| formula | symmetry | case | theory | remark | result |
|---|---|---|---|---|---|
| dissociation of adsorbed Ru(C2H5)F4 into adsorbed Ru(C2H4)F4 and H on Ru(0001) | - | - | harmonic transition-state theory on optB88-vdW//rev-vdW-DF2 | the same calculation in rev-vdW-DF2 missed its lab check on barriers | log10(k_1/s⁻¹), forward step, T = 200 °C 5.0; log10(k_1/s⁻¹), forward step, T = 300 °C 6.3; log10(k_1/s⁻¹), forward step, T = 400 °C 7.2; log₁₀(k_−1/s⁻¹), reverse step, per site with θ = 1 for each reacting adsorbate, T = 300 °C 2.9 |
| diamond cubic silicon | - | Mn_Si defect, most favourable atomic arrangement for each defect charge | DD-r²SCAN | - | charge-state +1 relaxation volume, Fermi level pinned to the valence band edge 4.8 Å3; relaxation volume (charge state +1, electron reservoir at the CBM) 2.1 Å3; dE_f/dε_∥ ((001) biaxial strain, tension positive, charge state +1, E_F = E_VBM) -37 meV/%; linear coefficient of E_f(ε) for uniaxial stress in the [110] direction, ε > 0 in tension, charge state +1, ε_F at the VBM -17 meV/% |
| cobalt disilicide | #225 | S_i defect | DFT-PBEsol | not checked against measurements | defect formation energy relative to the lowest-energy S site at the Co-rich limit where a native defect becomes spontaneous 2.69 eV; defect formation energy relative to the lowest-energy S site at the Si-rich limit where a native defect becomes spontaneous 2.98 eV; defect formation energy relative to the lowest-energy S site, with chemical potentials halfway between their extremes 2.56 eV |
| Mo (110), bare | - | reaction Hthd → C11H19O2* + H* (by C-H scission; Hthd = 2,2,6,6-tetramethyl-3,5-heptanedione (enol)), supercell area 1.54 nm², p_gas = 10 Pa | transition-state theory on rev-vdW-DF2//r²SCAN+rVV10 | this method missed its lab check on sticking probabilities; with estimated vibrations | log k (base 10, k in s⁻¹) for the surface reaction from the adsorbed state at 250 °C 7.7 |
| bare (111)-oriented copper surface | - | I atom (bonded to 3 Cu of the surface; one of 3 alike) of reacted SiI4 (split into ISi (on Cu) and 3 × I (on Cu)), adsorbed at a surface density of 1.14 × 10¹⁴ per cm² | RPBE ΔSCF on r²SCAN+rVV10 geometries | not checked against measurements; other products may be lower | I 3d5/2 core-level shift (CLS) from I bound to Si in gas-phase SiI4 after conversion to the vacuum scale by adding the adsorbate-free surface's work function -2.41 eV |
| 4H-silicon carbide | - | Sn_C defect, 4H polytype, C(h) site, q = +1, 1 unpaired electron, no phonon-carrier scattering, defect concentration 1×10²⁰ cm⁻³, directionally averaged | HSE06 (partly with r²SCAN force constants) + T-matrix and Boltzmann transport | the same calculation in r2SCAN missed its lab check on dopants that give free carriers; the defect's scattering is probably a little low; leaves out scattering by the defect's spin or reorientation; rough, as its electronic state depends on the k-points | lattice thermal conductivity at 300 K with a boundary scattering length of 20 nm 22.4 W/mK; lattice thermal conductivity at 300 K with a boundary scattering length of 100 nm 41.8 W/mK; lattice thermal conductivity at 300 K with a boundary scattering length of 1000 nm 61.7 W/mK |
| amorphous SiO2 with 4.1 OH per 100 Å² of surface | - | reaction Ru(dmbd)(CO)3 → Ru(dmbd)(CO)2* + CO (Ru(dmbd)(CO)3 = tricarbonyl(2,3-dimethylbutadiene)ruthenium) at a full inhibitor layer of trimethoxy(propyl)silane (bound by Si(nPr)(OMe)3 + H* → SiC5H13O2* + CH4O; 2.8 per nm²), supercell area 1.45 nm², p_gas = 10 Pa | transition-state theory on rev-vdW-DF2//r²SCAN+rVV10 | not checked against measurements; from a constrained structure, not a true saddle; one patch of a glass that a learned potential made; the final products' energy is unknown; the slab has a lower form; with estimated vibrations | log10 of the site-normalized net reaction rate in s⁻¹ at 150 °C, with competing channels neglected -59.7; log10 of the site-normalized net reaction rate in s⁻¹ at 250 °C, with competing channels neglected -49.0; log10 of the site-normalized net reaction rate in s⁻¹ at 350 °C, with competing channels neglected -41.7 |
| amorphous HfO2 with 6.7 OH per 100 Å² of surface | - | reaction C3H7Cl2OSi* + H* → C3H8Cl2OSi at a full inhibitor layer of trichloro(propyl)silane (bound by Si(nPr)Cl3 + H* → SiC3H7Cl2* + HCl; 2.5 per nm²), in-plane cell area 1.19 nm² | r²SCAN+rVV10 | one patch of a glass that a learned potential made | transition-state Bader charge of the reacting H atom 0.67 e; transition-state Bader charge of the reacting Cl atom -0.78 e |
| ruthenium aluminide | #221 | free-standing 0.78 nm thick (111) film, thickness 9 atomic layers, two Al-terminated surfaces, plus an ordered top-side H adlayer, areal density 6.5 at./nm² | RPBE on rescaled r²SCAN geometries | - | N(E_F) per atom of the conductor 0.605 states/(eV atom) |
| alpha-gallium nitride | - | W_i defect, in the energetically most favorable arrangement on its migration route | DFT-HSE06 | the supercell may bias an open shell's anisotropy; not checked against measurements | lowest principal elastic dipole moment at charge +3 and E_F = E_v (positive sign: defect expands the lattice) 17.5 eV; elastic dipole tensor, middle principal component, q = +3, E_F at VBM, positive if the defect expands the lattice 30.4 eV; largest eigenvalue of the defect force-dipole tensor at charge +3, with the Fermi level at the valence band edge (positive when the defect expands the lattice) 30.8 eV |
| wurtzite AlN | P63mc | B on Al's site next to interstitial N, charge +3, atom: B with 3 N at 1.45 to 1.48 Å, part of the defect | r²SCAN ΔSCF | such values missed their lab check, which had only other elements | B 1s core-level binding energy shift relative to substitutional B on the Al site in charge state 0 1.70 eV; initial-state contribution to the B 1s core-level shift relative to substitutional B on the Al site in charge state 0 1.45 eV; core-hole screening contribution to the B 1s binding-energy shift with respect to substitutional B_Al with charge 0 0.25 eV |
| C-covered Mo5Si3(110) surface with Si termination (atomic C adlayer) | - | slab cell with a surface area of 1.01 nm² | optB88-vdW//rev-vdW-DF2 | not checked against measurements; the surface itself rearranges | mean formation energy per adsorbate at 8.0 per nm², against CH4(g) and H2(g) 2.25 eV; mean formation energy per adsorbate at 9.9 per nm², against CH4(g) and H2(g) 2.26 eV; mean formation energy per adsorbate at 11.9 per nm², against CH4(g) and H2(g) 2.38 eV; mean formation energy per adsorbate at 12.9 per nm², against CH4(g) and H2(g) 2.43 eV |
| gaseous NbS2⁻ | - | triplet, anion of: niobium disulfide | r²SCAN-D4//ωB97X-D3(BJ) | the singlet is spin-contaminated, so the true gap is probably about twice this | singlet energy relative to the triplet (without ZPE) 0.14 eV |
| gas-phase reaction SnMe(OH)3 → Sn(OH)3 + Me | - | - | r²SCAN-D4//PBE0-D3(BJ) | - | BDE at 298 K 256.6 kJ mol⁻¹ |
| one C atom on freestanding N-doped porous graphene (one C₆ ring removed, N substituting for the 6 rim atoms) | - | - | rev-vdW-DF2 on r²SCAN+rVV10 geometries | barely checked against measurements | energy released on binding the free atom at its most stable site 4.42 eV |
| amorphous TiO2 with 4.1 OH per 100 Å² of surface | - | reaction O-H* + RuCpEt(CO)2 → O-RuEt(CO)2* + CpH (RuCpEt(CO)2 = dicarbonyl(cyclopentadienyl)(ethyl)ruthenium), supercell area 1.46 nm², p_gas = 10 Pa | transition-state theory on r²SCAN+rVV10 | this method missed its lab check on sticking probabilities; a higher saddle may lie on the way; one patch of a glass that a learned potential made; with estimated vibrations | log10 of the site-normalized net reaction rate in s⁻¹ at 150 °C, with competing channels neglected -8.6; log10 of the site-normalized net reaction rate in s⁻¹ at 250 °C, with competing channels neglected -6.7; log10 of the site-normalized net reaction rate in s⁻¹ at 350 °C, with competing channels neglected -5.4; log10 of the site-normalized net reaction rate in s⁻¹ at 450 °C, with competing channels neglected -4.4 |